Computed values

DFT (r2SCAN) gives cubic MgCaBaTeO6 (space group F-43m) a volume of 12.7 Å³/atom.